Computed values

Crystal, Symmetry, Case, Theory, Result
beta-gallium monoselenide, -, +1% uniaxial deformation along [0001], SevenNet-0+D3(BJ) (machine-learned potential), strain-induced change in total energy 0.304 meV/atom; axial stress under uniaxial loading (tensile positive) 0.383 GPa
rhombohedral ordered Ga₀.₆₂₅Al₀.₃₇₅As, "R3m, #160", -, GFN1-xTB (tight binding), V/N 23 Å^3/atom